First-principles data

Q: What does LDA give for ordered InSn0.5Ge0.5Te2 (P2/m)?
A: The density of states within about 0.4 eV of the Fermi energy is 0.395 states/eV per atom.

Task: estimate the MS0 result for a neutral Se interstitial in Hg3Zn5S5Se3 (P3m1) (48-atom cell, from the pure elements) (remark: doubtful: it includes the strain energy of another functional's geometry).
Answer: ΔE_f 1.23 eV

Task: estimate the rMS-RPBEl result for the point defect W_{Mo} in A15 Mo3Pt (substitution level 1/24).
Answer: density of states within about 0.4 eV of the Fermi energy 0.996 states/eV per atom

Task: estimate the HSE06 result for the point defect Ge_{P} (site 1 of 3) in Al2B6N5P3 (P3m1) (8.33% Ge-doped).
Answer: theoretical ε(lowest unoccupied) − ε(highest occupied) 0.000 eV

Task: estimate the r2SCAN+SOC result for the (001) surface of Cu2HfS2Se (C2/m) (13.3 Å film).
Answer: theoretical lowest direct band-gap energy E_dir 0.898 eV

Q: What does MACE-MPA-0 (machine-learned potential) give for Fe2Co2Ni5Au3 (Cm)?
A: The Voigt–Reuss–Hill shear modulus is 66.21 GPa, the aggregate Young's modulus Y (VRH) is 175.5 GPa, the largest normal-mode wavenumber at the simulation cell's Brillouin-zone center is 237.2 1/cm, the alloy formation enthalpy from the Amm2 parent compounds FeCoNi4 and FeCoAu4 is 50.96 meV atom⁻¹, the Hill-averaged Poisson ratio is 0.325 and the longitudinal wave velocity of the polycrystalline aggregate is 4.636 km/s.

Task: estimate the r2SCAN result for a (101)-cut slab of Ti2WSi2 (~11 Å thick, indexed on the ordered crystal's axes, outermost Ti replaced by Zr).
Answer: density of states within about 0.2 eV of the Fermi energy 0.449 states/eV per atom

Task: estimate the PBEsol result for the neutral point defect V_{K} (8-fold site) in K2As3 (Fmmm) (potassium-rich, 30 atoms/cell).
Answer: ΔE_f 1.80 eV

Q: What does SG4 give for the (100) surface of Hg3STe2 (Cmc2_1) (20.0 Å thin film)?
A: The electron affinity is 4.67 eV.

Q: What does r2SCAN+SOC give for the neutral point defect Al_{Sr} in SrAl (Cmcm) (supercell size: 32 atoms)?
A: The density of states within about 0.4 eV of the Fermi energy is 0.595 states/eV per atom.

Q: What does vdW-DF3-opt1 give for the (001) surface of KMnO4 (Pnma) (11.1 Å thin film)?
A: The ionization energy is 7.71 eV.

Q: What does HISS give for the (11-20) surface of Ga4BP5 (R3m) (3.7 Å thin film)?
A: The theoretical band gap is 2.66 eV.